{"compound": "InBiBa2S5", "space_group": "Cmc2_1", "system": "Bi_{In}", "method": "r2SCAN+rVV10 with HSE06 band edges", "remark": "further charges may be stable", "number of singly occupied orbitals in the +1 charge state": 1, "number of singly occupied orbitals in the 0 charge state": 0.00}